low-density a-InGaZnO4 (ρ = 4.75 g/cm³), H atom (neighbours Zn at 1.77 Å (which has 3 O), In at 1.88 Å (4 O); nearest O at 2.80 and 2.83 Å) at an O vacancy with one H 3.1 Å away (charge 0; as H on metal; the missing O was bonded to 1 In, 1 Ga and 1 Zn; the metals nearest to the vacant site are In at 1.7 Å, Zn at 2.2 Å, Zn at 3.2 Å, In at 3.4 Å and Ga at 3.4 Å); HSE06 on r²SCAN geometries (remark: not checked against measurements; a learned potential made the glass; this form is never the stable one in HSE06); isotropic hyperfine coupling a_iso(¹H) 20.6 MHz; ¹H HFCC (smallest-magnitude principal component) 18.8 MHz; ¹H A-tensor principal value (middle by absolute value) 19.3 MHz; A_max(¹H) (hyperfine principal value of largest magnitude) 23.6 MHz
non-crystalline Ga-Zn oxide of metal composition Ga:Zn = 5:1, H atom (neighbours Ga at 1.52 Å (which has 3 O); nearest O at 2.62 and 2.70 Å) at an O vacancy holding one H (charge 0; as H on metal; the missing O was bonded to 3 Ga; nearest metals Ga at 1.5 Å, Ga at 2.9 Å, Ga at 3.1 Å, Ga at 3.2 Å and Ga at 3.3 Å); LAK on r²SCAN geometries (remark: not checked against measurements; a learned potential made the glass; this form is never the stable one in HSE06); isotropic hyperfine coupling a_iso(¹H) 1.3 MHz; ¹H HFCC (smallest-magnitude principal component) 0.0 MHz; ¹H A-tensor principal value (middle by absolute value) 0.7 MHz; A_max(¹H) (hyperfine principal value of largest magnitude) 3.0 MHz
In-Ga-Zn oxide (amorphous, 1:1:2 metal atomic ratio), H atom (neighbours Ga at 1.79 Å (which has 3 O), In at 1.92 Å (4 O); nearest O at 2.75 and 2.82 Å) at an O vacancy holding one H (charge 0; as H on metal; the missing O was bonded to 1 In, 1 Ga and 1 Zn; nearest metals In at 2.0 Å, Zn at 2.2 Å, Ga at 2.4 Å, Zn at 3.1 Å and Zn at 3.2 Å); r2SCAN (remark: not checked against measurements; a learned potential made the glass; it may ionize in a larger cell; this form is never the stable one in HSE06); isotropic hyperfine coupling a_iso(¹H) 19.5 MHz; ¹H HFCC (smallest-magnitude principal component) 10.2 MHz; ¹H A-tensor principal value (middle by absolute value) 11.4 MHz; A_max(¹H) (hyperfine principal value of largest magnitude) 36.8 MHz
amorphous In-Ga oxide (In:Ga = 3:1), H atom (neighbours Ga at 1.54 Å (which has 3 O); nearest O at 2.26 and 2.53 Å) at an O vacancy with one H 3.9 Å away (charge 0; as H on metal; the missing O was bonded to 1 In and 2 Ga; the metals nearest to the vacant site are Ga at 1.4 Å, In at 2.2 Å, In at 2.5 Å, In at 2.6 Å and In at 3.6 Å); LAK on r²SCAN geometries (remark: not checked against measurements; a learned potential made the glass; this form is never the stable one in HSE06); isotropic hyperfine coupling a_iso(¹H) 15.1 MHz; ¹H HFCC (smallest-magnitude principal component) 13.6 MHz; ¹H A-tensor principal value (middle by absolute value) 14.6 MHz; A_max(¹H) (hyperfine principal value of largest magnitude) 17.3 MHz